DFT results

the (110) tetragonal ClCsITl surface [P4mm] (17.1 Å thin film) was studied in MACE-MPA-0+D3(BJ) (machine-learned potential), where its E_surf equals 0.17 J/m².

Within GGA-PBE, V_Si^× (4-fold site) in monoclinic N4OSSi4 [Cm] (supercell of 30 atoms) is found to have an avg. 1NN radial relaxation around the defect (+ outward, − inward) of 0.152 Å and a largest atomic shift in the host crystal of 0.377 Å.

the (001) tetragonal GeO4Ti surface [I41/a] (7.7 Å thin film) was studied in SevenNet-0 (machine-learned potential) (remark: doubtful: the cells may differ in a second way, such as a distortion that only some of them made, so their differences needn't come from the stated change), where its E_surf equals 0.28 J/m².

orthorhombic Ni4HfZrSi4 (nickel hafnium zirconium silicide) [Cmmm] was studied in MACE-MPA-0 (machine-learned potential), where its isotropic shear modulus μ (Hill approximation) equals 79.47 GPa, its Hill Young's modulus EH equals 204.5 GPa, its maximum zone-centre phonon frequency ω_max of the modelled cell equals 466.3 cm^-1, its Voigt-Reuss-Hill Poisson ratio ν_VRH equals 0.287, its longitudinal sound speed in the polycrystalline material equals 5.961 km s⁻¹ and its shear sound speed (polycrystalline) equals 3.260 km s⁻¹.

Within GGA-PBE, PdNiGe [P4/nmm] is found to have an electronic density of states near the Fermi level (within about 0.4 eV) of 0.207 states/eV per atom.

Within GGA-PBE, the (001) cotunnite HfO2 surface [Pnma] (9.8 Å thin film) is found to have an ionization potential of 7.58 eV.

Within PBE+D3, the (100) surface of MgHg2Te3 [I-4m2] (4.6 Å film) (remark: doubtful: it includes the strain energy of another functional's geometry) is found to have an E_surf of 0.33 J/m².

Within HSE06@PBE, the (010) orthorhombic As2Ga3P surface [Imm2] (11.8 Å thin film) is found to have an electron affinity χ of 3.77 eV.

Within r2SCAN meta-GGA, a (100)-oriented film of TiNbO4 (titanium niobium oxide) (thickness ≈ 13 Å, indexed as {110} in the underlying tetragonal cell, S substituted for the outermost O) is found to have an electronic density of states near the Fermi level (within about 0.2 eV) of 0.357 states/eV per atom, a spin polarization around the Fermi energy of 34.91 % and a largest local spin magnetic moment μ_spin of 0.229 μ_B.

Ga_Ti in orthorhombic Sr3HfTi2O9 (strontium hafnium titanium oxide) [Cmmm] (1 in every 4 substituted) was studied in GGA-PBEsol (remark: doubtful: the moment doesn't fit the electron count, so bands are partly filled on this k-mesh), where its cell spin magnetic moment equals 0.545 μ_B and its largest local spin magnetic moment μ_spin equals 0.043 μ_B.

Within GGA-PBEsol, Si_Sb (site 1 of 8) in monoclinic GaAlSb2 (gallium aluminum antimonide) [Cm] (6.25% Si doping) is found to have a computed maximum gap around the Fermi energy of 0.593 eV and a computed energy separation between the highest filled and lowest empty states of 0.000 eV.

monoclinic GeO16Si6Sn [C2] was studied in GGA-PBE (remark: doubtful), where its harmonic mean of the directional hole effective masses equals 3.354 m_e.